Calculated properties

Task: estimate the r2SCAN+rVV10 result for WCl5 on GaN(0001), top Ga atoms three-quarters OH-terminated and one-quarter H2O-terminated (molecularly adsorbed at 0.95 per nm²) (remark: the slab has an unscreened polarization field; the surface is metastable, as it has a lower form; at best metastable, as a reacted form is lower in r2SCAN+rVV10; a bond of the surface opens).
Answer: shortest interfacial W-O bond, adsorbate W to substrate O 1.84 Å, shortest donor-H-to-acceptor distance in O-H···Cl hydrogen bonds from the surface 1.94 Å and largest W-Cl bond length change upon adsorption 0.231 Å